DFT results

We ran WC on S substituting for C (site 2 of 2) in TiMoC (space group R3m) (1 in 8) (remark: doubtful: it includes the strain energy of another functional's geometry) and found that its substitution energy is 0.48 eV.
When NbPtPd4 (space group Cmmm) is calculated with r²SCAN, the bulk modulus is 206 GPa.
When a (100) thin film of Co2PtSi2 (around 13 Å in thickness, indices relative to the ordered structure's axes, outermost Co exchanged for Ru) is calculated with HSE, the work function is 4.54 eV.
We ran GGA-PBEsol on a neutral vacancy on the W sublattice in ScW2Fe9 (space group R-3m) (36-atom supercell) and found that its mean outward shift of the defect site's first shell of neighbours is -0.020 Å and its largest shift of a host atom is 0.100 Å.
We ran GGA-PBEsol on a (110) thin film of FeIr4Zn (thickness ≈ 8 Å) (remark: not the ground state) and found that its lattice constant a is 3.811 Å, its lattice constant b is 11.12 Å, its mean distance to the nearest neighbour is 2.568 Å and its height between the outermost atoms is 6.090 Å.
We ran PBEsol+DMFT on a Co4InS8(001) slab (space group F-43m) (9.6-Å-thick slab) and found that its largest lasting moment of a d shell in the paramagnet is 0.203 μB, its largest instantaneous moment of a d shell is 1.375 μB and its mass enhancement of the quasiparticles is 1.234.
When NiB (space group Cmcm) is calculated with GGA-PBEsol, the density of states within about 0.4 eV of the Fermi level is 0.311 states/eV per atom.
When a neutral O interstitial in Ba4Sn2Bi5 (space group P-1) (relative to the pure elements, supercell of 33 atoms) is calculated with HSE (remark: doubtful: it includes the strain energy of another functional's geometry), the formation energy is -2.85 eV.
We ran SOGGA11 on a S-on-Cl substitution (site 3 of 3) in rhenium(III) chloride (space group R-3m) (1 out of 18) and found that its net spin moment of the cell is 1 μB and its largest spin moment on one atom is 0.274 μB.
We ran HISS on a RuAsSe(100) slab (space group P2_1/c) (11.2-Å-thick slab) and found that its electron affinity is 4.79 eV.
We ran HSE on the (100) surface of LaRuNiGa2 (space group P4/nmm) (4.3 Å film) (remark: doubtful) and found that its density of states within about 0.2 eV of the Fermi level is 0.352 states/eV per atom.
We ran PBEsol+DMFT on Ta3NbC5 (space group Cm) and found that its largest lasting moment of a d shell in the paramagnet is 0.018 μB, its largest instantaneous moment of a d shell is 1.632 μB and its mass enhancement of the quasiparticles is 1.008.